PBE0-D3(BJ) run on the gas-phase reaction ZnCl2 → ZnCl + Cl finished: interatomic distance from zinc to the chlorine atom of the leaving ligand in the reactant = 2.066 Å, total Wiberg-Mayer bond index to the leaving ligand = 0.51, relaxed stretching force constant of the bond being broken = 273 N/m, atoms-in-molecules (AIM) charge on the leaving ligand in the reactant = -0.55 e, electronic bond dissociation energy without fragment relaxation = 431 kJ/mol